Computed values

formula & symmetry & method & remark & net moment [μB per atom] \\
\hline
TlGeCl3 & P21/m, No. 11 & r2SCAN+rVV10 & - & 0.0 \\
CdSe2O5 & Pbcn & r2SCAN+rVV10 & - & 0.0 \\
Cs12Ag5BiAuTa5Te20Se4 & F222 & r2SCAN+rVV10 & - & 0.0 \\
Ba5Ga2 & Ibam, No. 72 & DFT-PBEsol & - & 0.0 \\
CsIr4Ge3 & P4/mmm, No. 123 & r2SCAN+rVV10 & - & 0.0 \\
ScZr5Ru8Bi2 & P4/mmm, No. 123 & r2SCAN+rVV10 & - & 0.0 \\
LiNb2O4N & Cmcm, No. 63 & DFT-r2SCAN & - & 0.0 \\
K3TeF & Pm-3m & DFT-r2SCAN & - & 0.0 \\
Cd2Zn2Ti9N8 & P-3m1, No. 164 & DFT-r2SCAN & - & 0.0 \\
Hf5Pd3 & P4/mmm, No. 123 & DFT-r2SCAN & - & 0.0 \\
Pt7RhO15F & P31, No. 144 & B3LYP & - & 0.0 \\
CuInS2 & Cm, No. 8 & DFT-HSE06 & - & 0.0 \\
Cs2CoO2 & I4/mmm & r2SCAN+rVV10 & the magnetic order is undecided & 0.0 \\
RbHf4N5 & R-3m & DFT-r2SCAN & - & 0.0 \\
Co15Ni3Pb & P-3, No. 147 & DFT-r2SCAN & the magnetic order is undecided & 1.5 \\
Gd8Hf8O27 & P-4m2, No. 115 & DFT-r2SCAN & the magnetic order is undecided & 0.0 \\
TaCoSi & F-43m & DFT-r2SCAN & - & 0.0 \\
Ti2Mn3Co & P63/mmc, No. 194 & DFT-r2SCAN & - & 1.3 \\
CaLa4CeNb6O24 & P-1, No. 2 & DFT-r2SCAN & - & 0.0 \\
SrRh2Bi2 & P4/nmm & r2SCAN+rVV10 & the magnetic order is undecided & 0.0 \\
SnOF2 & Cmcm & r2SCAN+rVV10 & - & 0.0 \\
Ti4Hg2SiC2 & P63/mmc, No. 194 & DFT-r2SCAN & - & 0.0 \\
LiZn8GaSe2S8 & P2/m, No. 10 & r2SCAN+rVV10 & - & 0.0 \\
KCdZn2(BO3)2F & P-31c, No. 163 & DFT-r2SCAN & - & 0.0 \\
GeSeS & Pmmn, No. 59 & DFT-r2SCAN & - & 0.0 \\
ordered Ga0.5Al1.5O3 & R-3c, No. 167 & PBE0 & - & 0.0 \\
Lu4Sc4GaAl7O24 & P-1 & DFT-HSE06 & - & 0.0 \\
LiNiTi(PO4)2 & P21/m, No. 11 & r2SCAN+U & - & 0.0 \\
ordered Cs0.75Li0.25Si & P63mc, No. 186 & DFT-r2SCAN & - & 0.0 \\
ScPt2Sn & Fm-3m & DFT-r2SCAN & - & 0.0 \\
CaSi4O9 & P21 & DFT-r2SCAN & - & 0.0 \\
PtGeTe & P213, No. 198 & r2SCAN+rVV10 & - & 0.0 \\